Mg6BiSbN in F-43m, #216 by LAK -> ΔE_f -0.27 eV atom⁻¹
CrTi2ZrN4 in R3m, #160, P substituting for N (next to 3 Cr and 3 Ti), 1 in 16 by DFT (r2SCAN) (remark: doubtful) -> substitution energy E_sub 3.20 eV
ZnCd4S3Se2 in Immm by MACE-MPA-0 (machine-learned potential) (remark: doubtful: the cell and its end members may not have kept one structure) -> mixing energy relative to Cd5S3Se2 and Zn5S3Se2 in the Immm structure 19.68 meV/atom
CoGa2(010) slab in Cmcm, #63, 12.6 Å film by vdW-DF -> density of states within about 0.2 eV of the Fermi energy 0.452 states/eV per atom
Pt2SeS3 in P-3m1, #164 by r2SCAN+D3(BJ) -> mixing energy relative to PtS2 and PtSe2 in the P-3m1 structure 2.961 meV/atom
MgZrIn6 in P4/mmm, #123, Ag substituting for Mg, 1 in 4 by r2SCAN+D3(BJ)-ATM -> substitution energy E_sub 0.61 eV
Ge5Si2C in Cmm2, #35, neutral C monovacancy, 32-atom cell by DFT (r2SCAN) (remark: doubtful: a label or description may not fit the structure that was computed) -> mean outward NN displacement Δr around the defect -0.233 angstrom
HfZrO in P3m1, #156, neutral antisite Zr on the Hf sublattice, 27-atom cell by DFT (r2SCAN) -> mean outward NN displacement Δr around the defect 0.048 angstrom, maximum atomic displacement in the host lattice 0.050 angstrom
YbH2O2Cl(010) slab in P21/m, #11, 5.3 Å film by DFT (r2SCAN) (remark: 4f levels left out) -> electron affinity χ 2.65 eV
Ni9Ga2As in P4/mmm, #123, neutral Ga monovacancy, 48-atom cell, from the pure elements by PET-OMat-S (machine-learned potential) -> E_form 3.09 eV
Y2PdGa7 in P-4m2, #115, neutral antisite Ga on the Y sublattice, 30-atom cell by DFT (r2SCAN) (remark: doubtful: the cell's symmetry or starting geometry may have kept it from a lower structure) -> maximum atomic displacement in the host lattice 0.125 angstrom
RbSb in P21/c, #14, Si substituting for Sb (8-fold site), 1 in 16 by DFT (PBEsol) (remark: doubtful) -> calculated largest energy gap near the Fermi level 0.248 eV; vs measured: undoped RbSb (phase not stated): band gap = 0.88 eV
YHfN2(11-20) slab in R-3m, #166, 6.5 Å film by MVS -> work function 3.15 eV
ZnBi2MnO6 in R3, #146, neutral Bi monovacancy (site 2 of 2), 30-atom cell by PBEsol+U -> total magnetic moment per cell 6.002 Bohr magnetons, maximum local spin moment 3.053 Bohr magnetons
Rb5AgSb2 in R-3m, #166, neutral Rb monovacancy (next to 8 Rb and 6 Sb), 32-atom cell, from the pure elements by PBEsol+D3(BJ) (remark: doubtful: it includes the strain energy of another functional's geometry) -> E_form 1.42 eV
La2NiGa10(101) slab in I4/mmm, #139, 4.2 Å film by DFT (r2SCAN) -> mean nearest-neighbour distance 2.574 angstrom, vertical distance between the film's topmost and bottommost nuclei 3.402 angstrom, shortest interatomic distance d_min 2.326 angstrom
Ni2Pd2CuAg in P-1, #2 by DFT (PBEsol) -> mean nearest-neighbour (NN) distance of nickel for a coordination number of 12 2.644 angstrom
TiTaIr2(110) slab in P4/mmm, #123, 4.1 Å film by HISS -> density of states within about 0.2 eV of the Fermi energy 0.777 states/eV per atom
K2Li2HfSe4(010) slab in C2/m, #12, 4.0 Å film by N12-SX -> calculated lowest direct bandgap 3.551 eV
Cs4Mg2SnSi in Amm2 by hybrid DFT (HSE06) -> ΔE_f -0.05 eV atom⁻¹
MoMnAs(110) slab in F-43m, #216, 5.9 Å film by DFT (PBEsol) (remark: doubtful) -> work function 4.46 eV
Au4GaSnSb2 in I4/mmm, #139, neutral Ga monovacancy, 32-atom cell by DFT (PBEsol) -> density of states within about 0.4 eV of the Fermi energy 0.448 states/eV per atom
aluminum niobate(010) slab in C2/c, #15, 5.0 Å film by MACE-MPA-0 (machine-learned potential) -> surface energy 1.11 J/m2
Zr4GaSi(101) slab in P4/mcc, #124, 6.2 Å film by DFT (r2SCAN) -> work function 3.40 eV